DFT results

When the dissociation of Al(CH3)3* into Al(CH3)2* and CH3* on the Ru(10-15) surface precovered with CH3 at 7.4 nm⁻² (1.35 nm² cell) is calculated with rev-vdW-DF2 (remark: this method missed its lab check on clean surfaces' barriers; the layer rearranges into a higher form than its reference, and a lower one may exist; any barrier to entering the layer is left out), the transition-state energy relative to the gas-phase reactant is -0.96 eV.
We ran r2SCAN+rVV10//rev-vdW-DF2 on the reaction SiH3N(CH3)2* → N(CH3)2* + SiH3* on Ru/Si-terminated CsCl-type RuSi(110) precovered with 12.3 F per nm² (0.97 nm² cell) (remark: the same calculation in rev-vdW-DF2 missed its lab check on clean surfaces' barriers; the layer has a lower arrangement that the search missed; the surface itself rearranges; counts from the reactant's rearranged layer; the top may be too high, as its layer is in a higher form than the reactant's; may include a further rebuilding of the surface; only an estimate, as no saddle converged) and found that its transition-state energy relative to the gas-phase reactant is 4.90 eV and its change in apparent activation energy relative to the clean surface, both measured from the gas phase is 6.08 eV.
When the dissociation of adsorbed HCOOH to adsorbed HCO and OH on the Mo(110) surface with CH2CHCH2 preadsorbed at a coverage of 2.7 nm⁻² (1.12 nm² cell) is calculated with optB88-vdW//rev-vdW-DF2 (remark: the same calculation in rev-vdW-DF2 missed its lab check on clean surfaces' barriers; any barrier to entering the layer is left out), the transition-state energy relative to the gas-phase reactant is -1.28 eV.
When NbCl5* scission to NbCl4* + Cl* on Si-terminated NbSi2 (10-12) precovered by 7.8 Cl nm⁻² (1.53 nm² cell) is calculated with rev-vdW-DF2 (remark: this method missed its lab check on clean surfaces' barriers; the layer has a lower arrangement that the search missed; the saddle has no imaginary mode on a rigid slab; the surface itself rearranges; the layer rearranges into a higher form than its reference, and a lower one may exist), the transition-state energy relative to the gas-phase reactant is 1.90 eV.
We ran RPBE//rev-vdW-DF2 on the reaction Cu(dmap)2* → Cu(dmap)* + dmap* on Al-terminated θ-CuAl2(001) precovered with 21.9 Cu per nm² (1.83 nm² cell, dmap: 1-dimethylamino-2-propoxide) (remark: the layer has a lower arrangement that the search missed; the saddle has no imaginary mode on a rigid slab; the layer rearranges into a lower form than its reference; the layer is metastable) and found that its transition-state energy relative to the gas-phase reactant is -1.57 eV.
When the reaction Ir(acac)3* → Ir(CH3C(O)CC(CH3)O)(acac)2* + H* on Ir(211) precovered with 5.5 O per nm² (1.82 nm² cell, acac: acetylacetonate) is calculated with RPBE//rev-vdW-DF2 (remark: the layer rearranges into a higher form than its reference, and a lower one may exist; the search may have missed a lower arrangement of the layer; any barrier to entering the layer is left out), the transition-state energy relative to the gas-phase reactant is 2.60 eV.
When Br loss from MoO2Br2* to give MoO2Br* and Br* on the Si-terminated (110) facet of Mo3Si already carrying 5.9 I adatoms per nm² (1.35 nm² cell) is calculated with optB88-vdW//rev-vdW-DF2 (remark: the same calculation in rev-vdW-DF2 missed its lab check on clean surfaces' barriers; the barrier may be far too high, as the path may not begin at the reactant's lowest pose; the layer rearranges into a higher form than its reference, and a lower one may exist; only an estimate, as no saddle converged), the transition-state energy relative to the gas-phase reactant is -0.28 eV and the change in apparent activation energy relative to the clean surface, both measured from the gas phase is 2.59 eV.
We ran optB88-vdW//rev-vdW-DF2 on SiH2Cl2* → SiHCl2* + H* on CoSi(100) (Co/Si-terminated) with 2.6 nm⁻² of preadsorbed acetylacetonate (1.56 nm² cell, acac: acetylacetonate) (remark: the same calculation in rev-vdW-DF2 missed its lab check on clean surfaces' barriers; any barrier to entering the layer is left out) and found that its transition-state energy relative to the gas-phase reactant is -0.29 eV.